formula, case, method, remark, C-In bond length of the newly formed bond in the product [angstrom], In-In distance in the product between the atoms that were meant to bond [Å]
otherwise bare InP(110), "reaction In(CH3)2* → InCH3* + CH3* (decomposition of an adsorbed fragment; the group's CH3 moves to a surface In atom that is bonded to its site, and its In atom bonds to a surface In atom that is bonded to its site) at two bonded surface atoms (In-CH3 and P-In(CH3)2), in-plane supercell area 1.47 nm²", r2SCAN+rVV10, the surface rearranged as it relaxed, 2.17, 3.40